compound	space group	theory	result
AlAgMg₂	Amm2	r²SCAN	Ag 4d partial density of states at the Fermi level per eV per Ag atom 0.036; Al 3p partial density of states at the Fermi level per eV per Al atom 0.48
La6FeTe2	P-62m	r2SCAN+rVV10	La 5d partial density of states at the Fermi level per eV per La atom 0.93; La 4f partial density of states at the Fermi level per eV per La atom 0.10; Fe 3d partial density of states at the Fermi level per eV per Fe atom 0.77; Te 5s partial density of states at the Fermi level per eV per Te atom 0.009; Te 5p partial density of states at the Fermi level per eV per Te atom 0.073
In₄AgPd₃Ba₂	P4̄m2	r²SCAN	Ba 5d partial density of states at the Fermi level per eV per Ba atom 0.60; Pd 4d partial density of states at the Fermi level per eV per Pd atom 0.18; Ag 4d partial density of states at the Fermi level per eV per Ag atom 0.053; In 5s partial density of states at the Fermi level per eV per In atom 0.065; In 5p partial density of states at the Fermi level per eV per In atom 0.73
Ni₃ScCa₂As₄	P4̄m2	r²SCAN	Ca 3d partial density of states at the Fermi level per eV per Ca atom 0.12; Sc 3d partial density of states at the Fermi level per eV per Sc atom 0.49; Ni 3d partial density of states at the Fermi level per eV per Ni atom 0.70; As 4s partial density of states at the Fermi level per eV per As atom 0.029; As 4p partial density of states at the Fermi level per eV per As atom 0.27
Sc5SbSe4	Immm	r²SCAN	Sc 3d partial density of states at the Fermi level per eV per Sc atom 0.99; Sb 5s partial density of states at the Fermi level per eV per Sb atom 0.006; Sb 5p partial density of states at the Fermi level per eV per Sb atom 0.10; Se 4p partial density of states at the Fermi level per eV per Se atom 0.064
Sc₆BTe₅	C2/m	r²SCAN	Sc 3d partial density of states at the Fermi level per eV per Sc atom 0.42; B 2p partial density of states at the Fermi level per eV per B atom 0.014; Te 5s partial density of states at the Fermi level per eV per Te atom 0.001; Te 5p partial density of states at the Fermi level per eV per Te atom 0.019
Ca3Hf3TaN8	R-3m	r²SCAN	Ca 3d partial density of states at the Fermi level per eV per Ca atom 0.042; Hf 5d partial density of states at the Fermi level per eV per Hf atom 0.036; Ta 5d partial density of states at the Fermi level per eV per Ta atom 0.029; N 2p partial density of states at the Fermi level per eV per N atom 0.37
ZnAg₂Mg₂	C2/m	r²SCAN	Ag 4d partial density of states at the Fermi level per eV per Ag atom 0.029; Zn 3d partial density of states at the Fermi level per eV per Zn atom 0.004